At the HSE06 hybrid DFT level, a Sc-for-Al substitution paired with a S-for-N substitution in 2H-AlN (charge 0, spin 1/2, about Cs symmetry, nucleus: Al with 4 N at 1.84 to 1.91 Å, 3.1 Å from the atom with the most spin, mean of 2 alike) shows an integrated spin magnetization in the atom's Voronoi volume of 0.035 electrons, a local p-channel spin population (PAW-sphere projection) of 0.003 electrons and an atomic d spin population ρd (PAW sphere) of 0.003 electrons.
At the RPBE on r2SCAN geometries level, a Ta-for-Nb substitution in Nb4N3 (I4/mmm) (lowest-energy inequivalent site) (remark: not checked against measurements) shows a solution energy of Ta relative to bulk Ta and bulk Nb of 0.09 eV.
According to r2SCAN+rVV10, the reaction W-O + H2O → W-OH + H-O of one molecule with one W-O bond in amorphous WO3 (at one 1.83 Å bond picked as typical, with the attacked W bonded to 6 O, and the leaving O to 2 W at an angle of 112° to the bond) (remark: this method missed its lab check on reaction energies; a learned potential made the glass; its cells are open ones, with large voids; the search is unsure in glasses with a metal; the attacked bond doesn't fully break) has a ΔGr (T = 25 °C, pi = 1 bar for every gas) of 0.50 eV, a ΔGr (T = 400 °C, pi = 1 bar for every gas) of 1.13 eV and a ΔGr (T = 900 °C, pi = 1 bar for every gas) of 1.93 eV.
According to r2SCAN on HSE06 geometries, a N vacancy paired with a Cd-for-Ga substitution in wurtzite GaN (charge +1, spin 1/2, about Cs symmetry, nucleus: Ga with 3 N at 1.89 to 1.90 Å, 3.18 Å from the atom with the most spin, mean of 2 alike) (remark: this charge is never the stable one) has a nuclear quadrupole coupling constant (NQCC) of gallium-69 of 77.7 MHz and an integrated spin magnetization in the atom's Voronoi volume of 0.141 electrons.